Calculations on a pair made of Ga at a substitutional site and a Fe interstitial defect (Ga_Si–Fe_i) in diamond cubic Si in Fd-3m, #227 (charge 0, spin 3/2, about C3v symmetry, nucleus: Si with 1 Ga at 2.33 Å and 3 Si at 2.34 Å, 4.82 Å from the atom with the most spin) with r²SCAN on HSE06 geometries (remark: the isotropic part lacks core polarization) yield an isotropic ²⁹Si hyperfine coupling a of -5.56 MHz and an axial ²⁹Si hyperfine coupling b (A∥ = a + 2b) of -1.02 MHz.